r2SCAN meta-GGA gives the point defect Ca<sub>Al</sub> in AlN (in the q = -1 charge state) a Ca–N interatomic distance (3 closest N neighbours) of 2.19 Å, a spring constant along the Ca–N axis for each of the 3 nearest N atoms of 8.7 eV/Å², a separation between calcium and its 4th closest neighboring nitrogen atom of 2.25 Å and a bond-stretching force constant k between Ca and its 4th closest N atom of 6.8 eV/Å².